When a C atom (bonded to 3 H and N; the lower in binding energy of 2 such) of intact adsorbed SiMe3(NMe2) on bare 4H-SiC(11-20) (surface concentration Γ = 0.93 nm⁻²) is calculated with HSE06 ΔSCF on r²SCAN+rVV10 geometries (remark: not checked against measurements; at best metastable, as a reacted form is lower), the C 1s core-level shift relative to C bonded to 3 H and one N in gas-phase SiMe3(NMe2) is -0.30 eV.
We ran PBEsol ΔSCF on r²SCAN+rVV10 geometries on a C atom (in C3H8AlO2; bonded to H, O and 2 C) of the adsorbed product of the step O-AlMe(OiPr)* + H2O → O-Al(OH)(OiPr)* + CH4 (earlier: AlMe2(OiPr) monomer binds at O-H and loses Me as CH4) on hydroxylated monoclinic HfO2(-111) surface (2.3 terminal OH/nm², 2.3 bridging OH/nm²) (surface concentration Γ = 0.76 nm⁻²) (remark: not checked against measurements; the product may have lower forms) and found that its C 1s XPS chemical shift vs. C bonded to H, O and 2 C in gaseous dimethylaluminium isopropoxide is -0.36 eV.
We ran r²SCAN ΔSCF on r²SCAN+rVV10 geometries on a C atom (bonded to 2 H and 2 C; one of 2 alike) of intact adsorbed BuNH2 on hydroxylated anatase TiO2(001) at a terminal OH coverage of 4.7 nm⁻² (surface concentration Γ = 0.78 nm⁻²) (remark: not checked against measurements; the real surface's full reconstruction is left out; at best metastable, as a reacted form is lower) and found that its core-level C 1s binding-energy shift (relative to C bonded to 2 H and 2 C in gaseous BuNH2, a mean over 2 such atoms) is -0.03 eV, its initial-state part of the C 1s shift (relative to C bonded to 2 H and 2 C in gaseous BuNH2, a mean over 2 such atoms) is 0.85 eV and its final-state (screening) part of the C 1s shift (relative to C bonded to 2 H and 2 C in gaseous BuNH2, a mean over 2 such atoms) is -0.88 eV.
When a C atom (bonded to O and Ru) of intact adsorbed tricarbonyl(1,3-cyclohexadiene)ruthenium on bare (111)-oriented copper surface (surface concentration Γ = 1.14 nm⁻²) is calculated with RPBE ΔSCF on r²SCAN+rVV10 geometries (remark: not checked against measurements; partly dissociated, with a bond stretched by over 18%; at best metastable, as a reacted form is lower), the core-level C 1s binding-energy shift (relative to C bonded to O and Ru in gaseous Ru(chd)(CO)3, after adding the adsorbate-free surface's work function) is -1.90 eV.
We ran HSE06 ΔSCF on r²SCAN+rVV10 geometries on a C atom (bonded to 3 H and C) of intact adsorbed EtSH on am-Ta2O5 with a surface OH concentration of 4.7 per nm² (surface concentration Γ = 0.79 nm⁻²) (remark: not checked against measurements; one small patch, and a learned potential made the glass; the surface is metastable, as it has a lower form) and found that its C 1s binding energy shift relative to C bonded to 3 H and C in gas-phase ethanethiol is -1.26 eV.
We ran PBEsol ΔSCF on r²SCAN+rVV10 geometries on a C atom (in C12H33HfN4; bonded to 2 H, N and C; C-N 1.46 Å, C-C 1.52 Å; one of 2 alike) of reacted Hf(NEtMe)4 (turned into C12H33HfN4 (with H from the slab, on O)) on hydroxylated bixbyite In2O3(111), with 3.4 bridging OH per nm² (coverage 0.56 per nm²) (remark: not checked against measurements; other products may be lower) and found that its C 1s binding energy shift relative to C bonded to 2 H, N and C in gas-phase Hf(NEtMe)4 is -0.88 eV.
We ran PBEsol ΔSCF on r²SCAN+rVV10 geometries on a C atom (bonded to 3 H and Si; one of 3 alike) of intact adsorbed SiMe3Cl on bare (110)-oriented tantalum surface (surface concentration Γ = 0.81 nm⁻²) (remark: not checked against measurements; at best metastable, as a reacted form is lower; the hole is probably overscreened in this small cell; a charge-transfer final state, so the main line may lie higher) and found that its C 1s CLS (reference: C bonded to 3 H and Si in gaseous SiMe3Cl, adsorbate-free surface WF added) is -0.26 eV.
We ran PBEsol ΔSCF on r²SCAN+rVV10 geometries on a C atom (bonded to H and 2 C) of intact adsorbed HfCp(NMe2)3 on bare (111)-oriented iridium surface (surface concentration Γ = 0.98 nm⁻²) (remark: not checked against measurements; partly dissociated, with a bond stretched by over 18%) and found that its core-level C 1s binding-energy shift (relative to C bonded to H, 2 C and Hf in gaseous HfCp(NMe2)3, after adding the adsorbate-free surface's work function) is -0.45 eV.